{"compound": "Ru₂Si/Si(111) metal-semiconductor junction", "method": "r2SCAN", "interface energy [J/m²]": 0.329}
{"compound": "GdSi₂/SiGe(001) metal-semiconductor junction", "method": "r2SCAN", "interface energy [J/m²]": 0.601}
{"compound": "PtSi/CdTe(110) metal-semiconductor junction", "method": "r2SCAN", "interface energy [J/m²]": 0.814}
{"compound": "K on SiGe(001)", "method": "r2SCAN", "interface energy [J/m²]": -0.0815}